Calculated properties

Compound & Case & Theory & Remark & ¹¹⁵In NQCC (C_Q) [MHz] \\
\hline
low-density amorphous InGaZnO4 (5.24 g/cm³) & In atom (bonded to 5 O at 2.07 to 2.18 Å), pristine, quenched model 6 & LAK on r2SCAN geometries & such values missed their lab check, which had only other elements; a learned potential made the glass & 264 \\